Within PBEsol, Cl on As's site in zinc-blende AlAs in F-43m (charge +2) (remark: rough, as an atom is too loosely held to be harmonic) is found to have an on-site force constant of Cl along the softest direction of 1.4 eV/Å², a middle eigenvalue of the on-site force-constant matrix of Cl of 1.6 eV/Å² and an on-site IFC of Cl (stiffest axis) of 2.1 eV/Å².